Computed values

[PBEsol on rescaled r2SCAN geometries] Mo (Im-3m), O-S pair (interstitial O and S on Mo's site), 108-site supercell, 2.79 Å apart, sharing no host neighbours, O beside 5 Mo (remark: not checked against measurements; the interaction reaches far, so further shells and periodic images may matter): binding energy (positive for attraction) = 1.140 eV